First-principles data

With r2SCAN meta-GGA, we obtain for CaAu2SiGe in Fmm2 (remark: doubtful: it includes the strain energy of another functional's geometry) a formation energy referenced to the I4/mmm phases of CaAu₂Ge₂ and CaAu₂Si₂ of -2.081 meV atom⁻¹.
With r2SCAN+SOC, we obtain for the (110) surface of PdAuSn intermetallic in #107 (7.5 Å film) (remark: doubtful: it includes the strain energy of another functional's geometry) a γ_surf of 0.60 J/m2.
Calculations on a neutral Rh vacancy defect in ScHfRhZn intermetallic in #216 (32-atom cell) with HSE06 hybrid DFT yield a mean density of states in a window of roughly ±0.4 eV centred on EF of 0.473 states/eV per atom.
With DFT (PBEsol), we obtain for a neutral Ta-on-W antisite (site 1 of 2) in a sheet of Ta2W2MoS10 (30-atom cell, from the pure elements) a formation energy of -0.52 eV.
Calculations on the (001) surface of SrIr4Ga2Ge4 in I-42m (8.9 Å film) with r2SCAN meta-GGA yield an E_vac − EF of 4.73 eV.
Calculations on Ag substituting for Pt in PtCu3 in Pm-3m (1 in 8) with r2SCAN meta-GGA yield an energy of substitution of 0.80 eV.
Calculations on LiH4AsCO3 in P21/c with HSE06+D3 yield a mean interatomic distance between arsenic and its 4 nearest neighbouring atoms of 1.747 angstrom.
Calculations on a neutral Zr-on-Sc antisite in Sc₂Hf₂Zr intermetallic in #166 (35-atom cell, from the pure elements) with PET-MAD-S 1.6 (machine-learned potential) yield a formation energy of -0.05 eV.
Calculations on Ti₅IrGa₂ intermetallic in #139 with HSE06 hybrid DFT yield a calculated bandgap of 0.00 eV.
With HSE06+D3(BJ), we obtain for Sb substituting for Te (site 3 of 3) in In4Ga4Se5Te3 in Pm (1 in 6) (remark: doubtful: the result may owe much to the strain of another method's geometry) a calculated largest gap near EF of 0.892 eV.
With HSE06 hybrid DFT, we obtain for Fr4CuBr3 in Cmmm an atomic volume of 53.3 Å³ per atom.
Calculations on the sodium gold carbide NaAuC₂ in #123 with DFT (PBEsol) yield a calculated bandgap of 0.93 eV.
With r2SCAN meta-GGA, we obtain for Bi3Sb2S in C2/m an atomic volume of 29.9 Å³ per atom.
With DFT (PBEsol), we obtain for the (010) surface of yttrium scandium indium nitride YScInN₃ in #59 (4.7 Å film) a γ_surf of 0.96 J/m2.
With SevenNet-0 (machine-learned potential), we obtain for the titanium cobalt ruthenium silicide Ti₃CoRu₂Si₃ in #38 an atomic volume of 13.9 Å³ per atom.
Calculations on the (10-10) surface of Ca2MgAg3 in P-3m1 (13.0 Å film) with DFT (PBEsol) yield an E_vac − EF of 3.32 eV.
With r2SCAN meta-GGA, we obtain for Zn₂Mg₆Se₅STe₂ in #42 a calculated bandgap of 2.12 eV.
With HSE06 hybrid DFT, we obtain for TlSbTeO6 in P312 a calculated largest gap near EF of 2.956 eV and a calculated occupied-unoccupied gap of 2.956 eV.
With r2SCAN+rVV10, we obtain for the copper chromium sulfide Cu₂CrS₄ in #111 a ΔEf of -0.49 eV atom⁻¹.
With TM, we obtain for Fe substituting for Mn in Mn2PdNi9 in P4/mmm (25% Fe) a mean density of states in a window of roughly ±0.4 eV centred on EF of 1.022 states/eV per atom, a spin polarization near EF of -31.47 %, a net spin magnetic moment per cell of 24.93 Bohr magnetons and a largest atomic spin magnetic moment of 3.330 Bohr magnetons.
Calculations on Ga substituting for B in BaSrPt8B2 in P6/mmm (1 in 6) with MACE-MPA-0 (machine-learned potential) yield an energy of substitution of 0.64 eV.
With PET-OMat-S (machine-learned potential), we obtain for IrCoNi₂Al₄ intermetallic in #107 an atomic volume of 12.5 Å³ per atom.
With HSE06 hybrid DFT, we obtain for the (110) ordered Ta₂W₀.₅Mo₂.₅ surface in #123 (9.0 Å film) an E_vac − EF of 4.63 eV.
With PET-OMat-S (machine-learned potential), we obtain for a neutral Cd-on-Te antisite (next to 2 Cd and 4 Mg) in MgCdTe2 in C2/m (48-atom cell, from the pure elements) a formation energy of 1.25 eV.